4H-SiC, substitutional W on the Si site, 4H polytype, charge +2, on the Si site with 4 C at 1.88 to 1.89 Å, atom: C with 3 Si at 1.93 Å and 1 W at 1.96 Å, 2.0 Å from the defect | DFT (r2SCAN) | ground-state partial charge on carbon from Bader analysis -2.25 e | Δq_Bader(C) relative to the pristine bulk 0.48 e
amorphous SiO2 after drying, with 1.4 free OH/nm² and exposed, strained Si centers, C atom (bonded to H, 2 C and N; one of 2 alike) of intact adsorbed SiH3(NiPr2), adsorbed at a surface density of 0.69 × 10¹⁴ per cm² | r2SCAN on r2SCAN+rVV10 geometries (remark: one small patch, and a learned potential made the glass; the surface is metastable, as it has a lower form; at best metastable, as a reacted form is lower) | Bader effective charge of carbon in the ground state 0.24 e | Bader charge on C in the core-hole state, including the charge of the hole -0.78 e | extra electrons in the adsorbate's Bader volumes with the core hole relative to the ground state (overestimate of charge transfer) 0.10 | range of initial-state C 1s core-level shifts among like atoms (max − min) 0.13 eV
clean W(110), C atom (in C8H23N4Zr; bonded to H and N, and to 3 W of the surface) of reacted Zr(NMe2)4 (split into C8H23N4Zr (on W) and H (on W)), adsorbed at a surface density of 0.88 × 10¹⁴ per cm² | r2SCAN on r2SCAN+rVV10 geometries (remark: other products may be lower) | Bader effective charge of carbon in the ground state -0.40 e | Bader charge on C in the core-hole state, including the charge of the hole -0.98 e | extra electrons in the adsorbate's Bader volumes with the core hole relative to the ground state (overestimate of charge transfer) 0.89
hydroxylated m-HfO2(-111) with terminal and bridging OH coverages of 2.3 and 2.3 nm⁻², C atom (bonded to 3 H and C) of intact adsorbed Si(nPr)Cl3, adsorbed at a surface density of 0.76 × 10¹⁴ per cm² | r2SCAN on r2SCAN+rVV10 geometries (remark: at best metastable, as a reacted form is lower) | Bader effective charge of carbon in the ground state 0.04 e | Bader charge on C in the core-hole state, including the charge of the hole -1.08 e | extra electrons in the adsorbate's Bader volumes with the core hole relative to the ground state (overestimate of charge transfer) 0.08
bare Co(0001), C atom (in C4H4S; bonded to H and 2 C, and to Co of the surface; C-C 1.41 to 1.45 Å, C-surface Co 2.06 Å) of reacted thiophene (rearranged), coverage 1.19 per nm² | r2SCAN on r2SCAN+rVV10 geometries (remark: other products may be lower) | Bader effective charge of carbon in the ground state -0.11 e | Bader charge on C in the core-hole state, including the charge of the hole -1.24 e | extra electrons in the adsorbate's Bader volumes with the core hole relative to the ground state (overestimate of charge transfer) 0.88
clean MgO(100), C atom (bonded to 3 H and Al, and to Mg of the surface) of intact adsorbed AlMe3, adsorbed at a surface density of 0.71 × 10¹⁴ per cm² | r2SCAN on r2SCAN+rVV10 geometries | Bader effective charge of carbon in the ground state -0.77 e | Bader charge on C in the core-hole state, including the charge of the hole -1.42 e | extra electrons in the adsorbate's Bader volumes with the core hole relative to the ground state (overestimate of charge transfer) 0.11
gaseous imidazole, C atom (bonded to H, C and N; the lower in binding energy of 2 such), isolated molecule | r2SCAN on r2SCAN+rVV10 geometries | Bader effective charge of carbon in the ground state 0.48 e | Bader charge on C in the core-hole state, including the charge of the hole -0.80 e
clean Mo(110), C atom (bonded to H, 2 C and Zr; one of 5 alike) of intact adsorbed ZrCp(NMe2)3, adsorbed at a surface density of 0.89 × 10¹⁴ per cm² | r2SCAN on r2SCAN+rVV10 geometries | Bader effective charge of carbon in the ground state -0.17 e | range of initial-state C 1s core-level shifts among like atoms (max − min) 0.10 eV
Si(100)-p(2×2) (clean, buckled dimers), C atom (bonded to 2 C and O) of intact adsorbed acetylacetone (enol), adsorbed at a surface density of 0.85 × 10¹⁴ per cm² | r2SCAN on r2SCAN+rVV10 geometries (remark: at best metastable, as a reacted form is lower) | Bader effective charge of carbon in the ground state 0.27 e
bare, unpassivated NiSi(010) (space group No. 62, Pnma setting, b shortest), C atom (bonded to H and 2 C, and to Si of the surface; one of 2 alike) of intact adsorbed NiCp2, adsorbed at a surface density of 0.89 × 10¹⁴ per cm² | r2SCAN on r2SCAN+rVV10 geometries (remark: the thin slab distorts; the surface is metastable, as it has a lower form; partly dissociated, with a bond stretched by over 18%) | Bader effective charge of carbon in the ground state -0.55 e | Bader charge on C in the core-hole state, including the charge of the hole -1.27 e | extra electrons in the adsorbate's Bader volumes with the core hole relative to the ground state (overestimate of charge transfer) 0.59 | range of initial-state C 1s core-level shifts among like atoms (max − min) 0.07 eV
bare cubic TaN(100), distorted, C atom (bonded to H, O and 2 C) of intact adsorbed iPrOH, coverage 0.65 per nm² | r2SCAN on r2SCAN+rVV10 geometries (remark: the thin slab distorts; the surface is metastable, as it has a lower form) | Bader effective charge of carbon in the ground state 0.45 e
non-crystalline Si3N4 functionalized with NH2 at 4.3 groups/nm² and NH at 4.3 groups/nm², C atom (bonded to H, O and C, and to N of the surface) of intact adsorbed butanal, adsorbed at a surface density of 0.86 × 10¹⁴ per cm² | r2SCAN on r2SCAN+rVV10 geometries (remark: one small patch, and a learned potential made the glass; the surface is metastable, as it has a lower form; at best metastable, as a reacted form is lower) | Bader effective charge of carbon in the ground state 0.86 e | Bader charge on C in the core-hole state, including the charge of the hole -0.26 e | extra electrons in the adsorbate's Bader volumes with the core hole relative to the ground state (overestimate of charge transfer) 0.63
hydroxylated (-111) face of monoclinic-phase ZrO2 bearing 4.5 bridging OH groups per square nanometer, C atom (bonded to 3 F and C; one of 2 alike) of intact adsorbed hexafluoroacetylacetone (enol), adsorbed at a surface density of 0.75 × 10¹⁴ per cm² | r2SCAN on r2SCAN+rVV10 geometries (remark: at best metastable, as a reacted form is lower; a bond of the surface opens) | Bader effective charge of carbon in the ground state 1.87 e | Bader charge on C in the core-hole state, including the charge of the hole 0.93 e | extra electrons in the adsorbate's Bader volumes with the core hole relative to the ground state (overestimate of charge transfer) 0.18 | range of initial-state C 1s core-level shifts among like atoms (max − min) 0.17 eV
Ru(0001) with 1 ML of H in fcc sites, C atom (in C5H9N2, which has no bond to the surface; bonded to H and 2 N) of reacted 1,3-dimethylimidazol-2-ylidene (turned into C5H9N2 (with H from the slab, with no bond to the surface)), adsorbed at a surface density of 0.99 × 10¹⁴ per cm² | r2SCAN on r2SCAN+rVV10 geometries (remark: other products may be lower; a charge-transfer final state, so the main line may lie higher) | Bader charge on C in the core-hole state, including the charge of the hole -0.29 e | extra electrons in the adsorbate's Bader volumes with the core hole relative to the ground state (overestimate of charge transfer) 0.99
hydroxylated α-Al2O3 (0001) facet with bridge-bonded OH at a surface concentration of 15.3/nm², C atom (bonded to 3 H and O; one of 4 alike) of intact adsorbed Hf(OMe)4, adsorbed at a surface density of 0.73 × 10¹⁴ per cm² | r2SCAN on r2SCAN+rVV10 geometries | Bader effective charge of carbon in the ground state 0.54 e | Bader charge on C in the core-hole state, including the charge of the hole -0.55 e | extra electrons in the adsorbate's Bader volumes with the core hole relative to the ground state (overestimate of charge transfer) 0.09 | range of initial-state C 1s core-level shifts among like atoms (max − min) 0.36 eV
bare Cu(111), C atom (bonded to O and W; one of 4 alike) of intact adsorbed W(CO)6, coverage 1.14 per nm² | r2SCAN on r2SCAN+rVV10 geometries (remark: at best metastable, as a reacted form is lower) | Bader effective charge of carbon in the ground state 0.85 e | Bader charge on C in the core-hole state, including the charge of the hole 0.18 e | extra electrons in the adsorbate's Bader volumes with the core hole relative to the ground state (overestimate of charge transfer) 0.99 | range of initial-state C 1s core-level shifts among like atoms (max − min) 0.07 eV
gaseous diethyl sulfide (Et2S), C atom (bonded to 2 H, C and S; one of 2 alike), isolated, in vacuum | r2SCAN on r2SCAN+rVV10 geometries | Bader effective charge of carbon in the ground state -0.08 e | Bader charge on C in the core-hole state, including the charge of the hole -1.12 e
gaseous N,N'-dimethylacetamidine (HMe-amd), C atom (bonded to 3 H and C), isolated, in vacuum | r2SCAN on r2SCAN+rVV10 geometries | Bader effective charge of carbon in the ground state 0.00 e | Bader charge on C in the core-hole state, including the charge of the hole -1.09 e
gaseous tris(acetylacetonato)aluminium (Al(acac)3), C atom (bonded to H and 2 C; one of 3 alike), isolated, in vacuum | r2SCAN on r2SCAN+rVV10 geometries | Bader effective charge of carbon in the ground state 0.07 e | Bader charge on C in the core-hole state, including the charge of the hole -1.29 e
hexagonal La2O3(0001) hydroxylated to 10.0 OH groups/nm², C atom (in C2H5S; bonded to 3 H and C) of the adsorbed product of the step OH* + EtSH → SEt* + H2O, adsorbed at a surface density of 0.83 × 10¹⁴ per cm² | r2SCAN on r2SCAN+rVV10 geometries (remark: one of several forms of this termination; the surface is metastable, as it has a lower form; the product may have lower forms) | Bader effective charge of carbon in the ground state 0.04 e
O-covered Ir(111) (0.25 ML, fcc sites, 2×2), C atom (in CF; bonded to F, and to O and Ir of the surface) of reacted CF2 (split into CF (on Ir and O) and F (on Ir)), adsorbed at a surface density of 0.98 × 10¹⁴ per cm² | r2SCAN on r2SCAN+rVV10 geometries (remark: other products may be lower) | Bader effective charge of carbon in the ground state 1.45 e | Bader charge on C in the core-hole state, including the charge of the hole 0.55 e | extra electrons in the adsorbate's Bader volumes with the core hole relative to the ground state (overestimate of charge transfer) 1.59
clean Rh(111), C atom (in C2H6N; bonded to 3 H and N; one of 2 alike) of the adsorbed product of the step Hf(NMe2)4 → Hf(NMe2)3* + NMe2*, adsorbed at a surface density of 1.01 × 10¹⁴ per cm² | r2SCAN on r2SCAN+rVV10 geometries (remark: the product may have lower forms) | Bader effective charge of carbon in the ground state 0.39 e | Bader charge on C in the core-hole state, including the charge of the hole -0.78 e | extra electrons in the adsorbate's Bader volumes with the core hole relative to the ground state (overestimate of charge transfer) 0.64 | range of initial-state C 1s core-level shifts among like atoms (max − min) 0.15 eV
bare RuAl(110), C atom (bonded to H, 2 C and Ru; C-C 1.42 to 1.43 Å, C-Ru 2.22 Å; one of 3 alike) of intact adsorbed Ru(EtCp)2, coverage 1.00 per nm² | r2SCAN on r2SCAN+rVV10 geometries (remark: partly dissociated, with a bond stretched by over 18%; at best metastable, as a reacted form is lower) | Bader effective charge of carbon in the ground state -0.09 e | range of initial-state C 1s core-level shifts among like atoms (max − min) 0.18 eV
diamond(100)-(2×1), with one H on each dimer atom, surface C atom (bonded to 4 C; 0.8 Å below the surface's top heavy atom; one of 16 alike) | r2SCAN on r2SCAN+rVV10 geometries | Bader effective charge of carbon in the ground state 0.04 e | Bader charge on C in the core-hole state, including the charge of the hole -0.98 e | range of initial-state C 1s core-level shifts among like atoms (max − min) 0.07 eV
bare TiN(100), C atom (bonded to N and 2 C; 4.2 Å above the adsorbate-free surface's top heavy atom) of intact adsorbed benzotriazole, coverage 0.86 per nm² | r2SCAN on r2SCAN+rVV10 geometries (remark: the hole is probably overscreened in this small cell; a charge-transfer final state, so the main line may lie higher) | Bader charge on C in the core-hole state, including the charge of the hole -0.82 e | extra electrons in the adsorbate's Bader volumes with the core hole relative to the ground state (overestimate of charge transfer) 0.92
gaseous tetrakis(tert-butoxo)hafnium (Hf(OtBu)4), C atom (bonded to 3 H and C; one of 12 alike), isolated, in vacuum | r2SCAN on r2SCAN+rVV10 geometries | Bader effective charge of carbon in the ground state 0.02 e | Bader charge on C in the core-hole state, including the charge of the hole -1.09 e
bare a-InGaZnO4, C atom (in C6H18N3Si; bonded to 3 H and N; C-N 1.45 Å; one of 5 alike) of reacted SiH(NMe2)3 (split into C6H18N3Si (on O and Zn) and H (on Ga)), adsorbed at a surface density of 0.86 × 10¹⁴ per cm² | r2SCAN on r2SCAN+rVV10 geometries (remark: one small patch, and a learned potential made the glass; other products may be lower) | Bader effective charge of carbon in the ground state 0.40 e | Bader charge on C in the core-hole state, including the charge of the hole -0.74 e | extra electrons in the adsorbate's Bader volumes with the core hole relative to the ground state (overestimate of charge transfer) 0.10 | range of initial-state C 1s core-level shifts among like atoms (max − min) 0.52 eV
Si0.5Ge0.5(100)-(2×1) slab whose dimer atoms each carry one H, C atom (in C12H15Ru; bonded to 2 H and 2 C; one of 2 alike) of reacted (benzene)(1,3-cyclohexadiene)ruthenium (turned into C12H15Ru (with H from the slab, on Si)), adsorbed at a surface density of 0.82 × 10¹⁴ per cm² | r2SCAN on r2SCAN+rVV10 geometries (remark: one random arrangement of the alloy; other products may be lower) | Bader effective charge of carbon in the ground state 0.02 e | Bader charge on C in the core-hole state, including the charge of the hole -1.08 e | extra electrons in the adsorbate's Bader volumes with the core hole relative to the ground state (overestimate of charge transfer) 0.22